Computed values

We ran rev-vdW-DF2 on the dissociation of Nb(CH3)3Cl2* into Nb(CH2)(CH3)2Cl2* and H* on the Si-terminated NbSi2(10-12) surface precovered with 13.7 Si atoms/nm² (surface cell area 1.53 nm²) (remark: this method missed its lab check on clean surfaces' barriers; an adsorbed state may be short-lived; a ligand has nearly left the adsorbed molecule; the layer has a lower arrangement that the search missed) and found that its activation barrier from the adsorbed reactant is 1.27 eV. When the surface reaction Al(C2H5)F2* → Al(C2H5)F* + F* on aluminum-terminated D023-ZrAl3(110) is calculated with RPBE//rev-vdW-DF2, the activation barrier from the adsorbed reactant is 0.37 eV and the energy of the transition state relative to the gas-phase reactant is -0.93 eV. When SiH2I2* dissociation into SiH2I* and I* on Si-terminated TaSi2(10-12) with 9.2 preadsorbed Cl atoms per nm² (surface cell area 1.53 nm²) is calculated with rev-vdW-DF2 (remark: this method missed its lab check on clean surfaces' barriers; the surface itself rearranges; the layer rearranges into a lower form than its reference; it may split as it lands; the layer has a lower arrangement that the search missed; the barrier may be too high, as the path starts above the reactants' lowest state; counts from the reactant's rearranged layer; the top may be too high, as its layer is in a higher form than the reactant's; may include a further rebuilding of the surface; the layer is metastable; DFT didn't follow the whole path), the activation barrier from the adsorbed reactant is 2.52 eV. We ran rev-vdW-DF2 on dissociation of adsorbed cyclo[C(CH3)(SiH3)CHCHCHCH] into adsorbed MeCp and adsorbed SiH3 on Si-terminated HfSi(210), with axes b < c < a (remark: this method missed its lab check) and found that its activation barrier from the adsorbed reactant is 0.39 eV and its energy of the transition state relative to the gas-phase reactant is -1.60 eV. We ran optB88-vdW//rev-vdW-DF2 on the reaction Al(CH3)2Cl* → Al(CH3)Cl* + CH3* on Al-terminated RuAl(100) precovered with 1.9 chd per nm² (1.61 nm² cell, chd: 1,3-cyclohexadiene) (remark: the same calculation in rev-vdW-DF2 missed its lab check on clean surfaces' barriers) and found that its activation barrier from the adsorbed reactant is 0.92 eV and its energy of the transition state relative to the gas-phase reactant is -0.95 eV. We ran RPBE//rev-vdW-DF2 on the reaction Ta(NH3)(Cp)* → Ta(Cp)* + NH3* on N-terminated ε-TaN(10-11) (remark: the barrier may be far too high, as the path may not begin at the reactant's lowest pose) and found that its activation barrier from the adsorbed reactant is 0.18 eV. When the reaction CH2NHC* → CHNHC* + H* on Co/Si-terminated CoSi2(110) is calculated with r²SCAN+rVV10//rev-vdW-DF2 (remark: the same calculation in rev-vdW-DF2 missed its lab check), the activation barrier from the adsorbed reactant is 0.46 eV. When the reaction CH3C(CH2)CH2* → CH3C(CH)CH2* + H* on Al/Cu-terminated θ-CuAl2(101) is calculated with r²SCAN+rVV10//rev-vdW-DF2 (remark: the same calculation in rev-vdW-DF2 missed its lab check; the surface itself rearranges), the activation barrier from the adsorbed reactant is 1.08 eV. We ran optB88-vdW//rev-vdW-DF2 on the loss of one H atom from adsorbed Hf(NH2)I3 to the Hf/N-terminated HfN(100) surface, leaving Hf(NH)I3* and H* (remark: the same calculation in rev-vdW-DF2 missed its lab check) and found that its activation barrier from the adsorbed reactant is 1.34 eV. When CH3CH2I* → C2H5* + I* over Mo(110) carrying 1.1 PhMe/nm² (surface cell area 1.75 nm²) is calculated with rev-vdW-DF2 (remark: this method missed its lab check on clean surfaces' barriers; further bonds break past the saddle), the activation barrier from the adsorbed reactant is 0.12 eV and the reverse activation barrier from the separately adsorbed products is 2.23 eV. We ran RPBE//rev-vdW-DF2 on the reaction SiH2I2* → SiHI2* + H* on Ni-terminated δ-Ni2Si(100) (axes b < a < c) precovered with 5.7 Cl per nm² (surface cell area 1.05 nm²) (remark: an adsorbed state may be short-lived; it may split as it lands) and found that its activation barrier from the adsorbed reactant is 0.23 eV. When CH3CH2OH* → CH2CH2OH* + H* on Ru(0001) with 3.1 Me-amd per nm² (1.59 nm² cell, Me-amd: N,N'-dimethylacetamidinate) is calculated with r²SCAN+rVV10//rev-vdW-DF2 (remark: the same calculation in rev-vdW-DF2 missed its lab check on clean surfaces' barriers), the activation barrier from the adsorbed reactant is 0.99 eV, the reverse activation barrier from the separately adsorbed products is 0.69 eV and the energy of the transition state relative to the gas-phase reactant is 0.40 eV.